With HSE06 hybrid DFT, we obtain for calcium substituting for gallium neighboring iron substituting for gallium in wurtzite GaN (charge -1, spin 5/2, about Cs symmetry, nucleus: Ga with 4 N at 1.94 to 1.96 Å, 3.19 Å from the atom with the most spin, mean of 2 alike) a ⁶⁹Ga nuclear quadrupole coupling eQV_zz/h of -2.53 MHz, an EFG asymmetry parameter η of 0.44, a site spin magnetisation (Voronoi-cell integration) of 0.009 electrons, an atomic s spin population ρ_s (PAW sphere) of 0.002 electrons, a l = 1 component of the spin population in the atom's PAW sphere of 0.004 electrons and an atomic d spin population ρ_d (PAW sphere) of 0.004 electrons.